Crystal; Symmetry; Method; Colour CIELAB (L*); Colour CIELAB (a*); Colour CIELAB (b*); Colour CIELAB (C*)
orthorhombic Ag₄AlZn; Cmmm; DFT (r2SCAN); 85; 11; 10; 15
antiperovskite CFe₃Sn; Pm-3m; DFT (r2SCAN); 73; 0.00; 0.00; 0.00